Calculated properties

| Formula | System | Theory | Remark | Result |
|---|---|---|---|---|
| substrate-free ZrO2 film with a thickness of 5 cation layers, cut parallel to the (111) plane of the polar Pca21 crystal | polar axis: c, adsorbate: O as peroxide, atoms added per face per cell: 1, cell area: 46 Å² | LDA on r2SCAN+rVV10 geometries | not checked against measurements; it may have no barrier to the lower form; only metastable | vacuum level offset ΔE_vac (positive polar face minus negative polar face) -1.71 eV |
| a free-standing (101) film of 8 cation layers cut from polar orthorhombic (Pca21) HfO2 | polar axis c, with 1 × (O replaced by N on the positive face and H⁺ added on the negative face) per 36 Å² cell | HSE06 on r2SCAN+rVV10 geometries | not checked against measurements; sensitive to the arrangement of H | vacuum level offset ΔE_vac (positive polar face minus negative polar face) 0.84 eV; ΔIP vs. bare film (bulk VBM reference, mean of both surfaces) -0.35 eV |
| substrate-free Hf0.5Zr0.5O2 film with a thickness of 2 cation layers, cut parallel to the (111) plane of the polar Pca21 crystal | adsorbed OH⁻/H⁺ pairs at 1 per 45 Å² (anion on the positive face, cation on the negative), alternately stacked Hf and Zr planes, polar direction parallel to c | PBEsol on r2SCAN+rVV10 geometries | not checked against measurements; sensitive to the arrangement of H | vacuum level offset ΔE_vac (positive polar face minus negative polar face) 0.37 eV |